When a surface Si atom (bonded to 3 N, and to O of the adsorbate; 0.2 Å below the adsorbate-free surface's top heavy atom) beside reacted HCOOH (split into OH (on Si) and CHO (on N and Si)) on bare β-Si3N4(0001) (coverage 0.67 per nm²) is calculated with r²SCAN+rVV10 (remark: the surface is metastable, as it has a lower form; other products may be lower), the shortest bond length Si-N is 1.72 Å, the longest bond length Si-N is 1.82 Å and the bond length Si-O (to the adsorbate) is 1.60 Å.